First-principles data

tetragonal Cr₂Mn₃Al (P4/mmm), (100) plane strained biaxially by +1.5% by MS2 -> electronic DOS in a window of about ±0.2 eV centered on the Fermi energy 0.433 states/eV per atom
tetragonal MoRh (P4/mmm), (001) plane strained biaxially by -1.6% by DFT-LDA -> electronic DOS in a window of about ±0.2 eV centered on the Fermi energy 0.553 states/eV per atom, average Fermi velocity 7.121 10⁵ m/s
tetragonal ZrCoGa₅ (P4/mmm), lattice fixed to that of LuCoGa₅ by PBEsol+SOC -> electronic DOS in a window of about ±0.2 eV centered on the Fermi energy 0.395 states/eV per atom
tetragonal Mn₂Ir₂Co₂GaSi (P-4m2) by GGA-PBEsol -> electronic DOS in a window of about ±0.2 eV centered on the Fermi energy 0.365 states/eV per atom, spin polarization P close to the Fermi level 94.97 %, maximum spin magnetic moment on a single atom 3.243 μ_B, MAE per unit volume (positive for easy-axis anisotropy) -0.722 MJ/m³, element-resolved orbital moment for the most magnetic element 0.064 μ_B
monoclinic LaAu₂BiS₄ (P2/m) by r²SCAN -> electronic DOS in a window of about ±0.2 eV centered on the Fermi energy 0.051 states/eV per atom
cubic AlYAu₂ (Fm-3m) by HSE -> electronic DOS in a window of about ±0.2 eV centered on the Fermi energy 0.339 states/eV per atom, average Fermi velocity 9.719 10⁵ m/s
WAs2 (C2/m) by vdW-DF -> electronic DOS in a window of about ±0.2 eV centered on the Fermi energy 0.397 states/eV per atom
B11 TiAu (P4/nmm), (110) in-plane biaxial strain of +3%, no out-of-plane cell relaxation by TM -> electronic DOS in a window of about ±0.2 eV centered on the Fermi energy 0.553 states/eV per atom, average Fermi velocity 3.859 10⁵ m/s, energy relative to the unstrained structure 31.54 meV per atom, mean in-plane stress σ_∥ (positive = tensile) 10.00 GPa
Zr3TaC2N2 (R-3m) by BLYP -> electronic DOS in a window of about ±0.2 eV centered on the Fermi energy 0.303 states/eV per atom
orthorhombic MoCr₅AlGa (Pmm2) by r²SCAN -> electronic DOS in a window of about ±0.2 eV centered on the Fermi energy 0.656 states/eV per atom
tetragonal Pt₈Li (I4/mmm) by WC -> electronic DOS in a window of about ±0.2 eV centered on the Fermi energy 1.020 states/eV per atom
orthorhombic Ta₃W₂Mo₃ (Pmmm) by GGA-PBEsol -> electronic DOS in a window of about ±0.2 eV centered on the Fermi energy 0.500 states/eV per atom
tetragonal KMnAs (P4/nmm), at 4.5 gigapascals by GGA-PBEsol -> electronic DOS in a window of about ±0.2 eV centered on the Fermi energy 0.536 states/eV per atom, spin polarization P close to the Fermi level 12.27 %, shear modulus (VRH average) 22.72 GPa, isotropic Young's modulus in the Voigt–Reuss–Hill (VRH) scheme 59.05 GPa, elastic stiffness c11 91.73 GPa, elastic stiffness c12 66.86 GPa
monoclinic Mo₂VS₃Se₃ (Cm) by r²SCAN+D3(BJ) -> electronic DOS in a window of about ±0.2 eV centered on the Fermi energy 0.386 states/eV per atom
tetragonal Bi₂S₂Te (I4/mmm) by r²SCAN+D4 -> electronic DOS in a window of about ±0.2 eV centered on the Fermi energy 0.344 states/eV per atom
TiTa3CN3 (P3m1) by GGA-PBEsol -> electronic DOS in a window of about ±0.2 eV centered on the Fermi energy 0.407 states/eV per atom
tetragonal VWGe (P4/nmm) by GGA-PBEsol -> electronic DOS in a window of about ±0.2 eV centered on the Fermi energy 0.943 states/eV per atom
Nb3W4Mo (P4/mmm) by vdW-DF-C09 -> electronic DOS in a window of about ±0.2 eV centered on the Fermi energy 0.494 states/eV per atom
trigonal SrScAg₂Ga₂ (P-3m1) by r²SCAN+rVV10 -> electronic DOS in a window of about ±0.2 eV centered on the Fermi energy 0.461 states/eV per atom
hexagonal scandium monotelluride (P6₃/mmc) by SCAN -> electronic DOS in a window of about ±0.2 eV centered on the Fermi energy 0.587 states/eV per atom
tetragonal Mn₄NiAl₅ (P4/mmm), (100) plane strained biaxially by +2% by v2-sregTM -> electronic DOS in a window of about ±0.2 eV centered on the Fermi energy 0.508 states/eV per atom, spin polarization P close to the Fermi level -29.17 %, maximum spin magnetic moment on a single atom 2.574 μ_B
monoclinic lutetium dicarbide (C2/c) by HSE12s -> electronic DOS in a window of about ±0.2 eV centered on the Fermi energy 0.216 states/eV per atom
orthorhombic LaPd (Cmcm) by HSE -> electronic DOS in a window of about ±0.2 eV centered on the Fermi energy 0.588 states/eV per atom, average Fermi velocity 5.749 10⁵ m/s
tetragonal dimanganese boride (I4/mcm), +3% axial strain in the [100] direction by SCAN -> electronic DOS in a window of about ±0.2 eV centered on the Fermi energy 0.758 states/eV per atom